Q: What does DFT-HSE06 give for Fe₃CoNi₂Zn₂N₂ in Fmmm?
A: The calculated E_gap is 0.00 eV.